SnSSe (S-Sn-Se from the bottom) on SnS₂ bilayer in AbC AbC stacking, site order bottom to top, uppercase = anion, coherently strained layers by HSE06 on r²SCAN+rVV10 geometries (remark: not checked against measurements) → valence-band maximum (VBM) at Γ vs. vacuum above the slab -6.448 eV, projected weight of the highest-energy valence band state on layer 1 from the bottom 0.00 %, projected weight of the highest-energy valence band state on layer 2 from the bottom 100 %, EC(M) − E_vac,top -4.810 eV, fraction of the CBM probability density in layer 1 from the bottom 18 %, fraction of the CBM probability density in layer 2 from the bottom 82 %